Calculated properties

Within r²SCAN, Na₂BeSi₅O₁₂ (space group C2, No. 5) is found to have a volume of 13.0 Å³ per atom.

MoN (space group P6₃/mmc, No. 194) was studied in r²SCAN, where its formation energy equals -0.50 eV per atom. In experiments on MoN (phase not stated), the formation enthalpy is -70 kJ/mol, or -0.363 eV/atom.

CrMoCl₄F₂ (space group P4/m, No. 83) was studied in PBE+U, where its volume equals 22.0 Å³ per atom.

K₇AsTe₂ (space group C2/m, No. 12) was studied in GGA-PBE, where its formation energy equals -0.72 eV per atom.

Within r2SCAN+U, Ni₂Mn₃O₈ (space group P-1, No. 2) is found to have a volume of 9.7 Å³ per atom.

BaFe4S7 (space group P1) was studied in r²SCAN, where its formation energy equals -0.86 eV per atom.

Within r²SCAN, KMo2F7 (space group P2/m) is found to have a density of 3.48 g/cm³ and a cohesive energy of 4.53 eV/atom.

MgPd₄P₂ (space group Cmmm, No. 65) was studied in r2SCAN+rVV10, where its density equals 7.94 g/cm³, its energy above competing phases equals 37 meV/atom, its cohesive energy equals 4.39 eV/atom and its states at Fermi level equals 0.32 per eV per atom.